compound, space group, functional, remark, result
Ba2Sb2Te5, P212121, HSEsol, -, computed Eg (direct) 1.31 eV; computed band gap in the presence of spin-orbit coupling 0.88 eV; density 6.03 g/cm³; energy relative to competing phases 17 meV atom⁻¹
tetragonal ZrBi2O5, P4_2/n, r2SCAN+rVV10, -, density 7.85 g/cm³; energy relative to competing phases 46 meV atom⁻¹; atomisation energy per atom 5.39 eV/atom
orthorhombic VNb2S4, Pmma, DFT-r2SCAN, -, average volume per atom 17.2 A^3/atom
GaBN2, Pm, DFT-r2SCAN, -, ΔEf -0.70 eV/atom
Cs2NaH, R-3m, r2SCAN+rVV10, -, largest atomic magnetic moment 0.06 Bohr magnetons; μ_0M_s 0.03 T; absolute spin polarisation at the Fermi level 22 %
monoclinic GaBa2O3, P2_1, DFT-r2SCAN, -, computed E_gap 1.99 eV
orthorhombic TiHfSr4O8, Cmmm, the RPA on formation and cohesion (on r2SCAN's orbitals), from hcp Ti, E_f (RPA) -3.39 eV/atom
tetragonal RuK2O2, P-42m, DFT-r2SCAN, -, largest atomic magnetic moment 0.56 Bohr magnetons; μ_0M_s 0.00 T; energy of the lowest non-ferromagnetic order relative to the ferromagnetic state -66 meV per magnetic atom